{"compound": "M-phase (P21/c) Hf0.5Zr0.5O2 (001) film with 6 layers of metal ions and vacuum on both sides", "system": "Hf and Zr in alternate planes, 2×1 cell, bare, doped with 2 N for O and 1 O vacancy per 53 Å² cell, dopants in the second cation layer at the face with the lower vacuum level before doping", "method": "r2SCAN on r2SCAN+rVV10 geometries", "remark": "not checked against measurements", "nitrogen incorporation energy with uptake of NH3 and release of H2O [eV per N]": 3.189, "Δ(ΔE_vac) on doping (higher minus lower vacuum-level face of the undoped film) [eV]": -0.15}